Calculated properties

According to RPBE//r2SCAN+rVV10, the reaction N-H* + Ru(EtCp)2 → N-Ru(EtCp)* + EtCpH (first ligand exchange) on β-Si3N4(0001) substrate with reactive-site densities of 6.0 NH2/nm² and 6.0 NH/nm² (1.50 nm² cell) (remark: r2SCAN+rVV10 missed its lab check on barriers) has an activation barrier (from the adsorbed state) of 3.61 eV, a transition-state energy (relative to the separated reactants) of 3.90 eV, a reverse barrier (from the adsorbed products) of 0.50 eV and an overall barrier (largest rise from any state to a later one, desorption included) of 3.90 eV.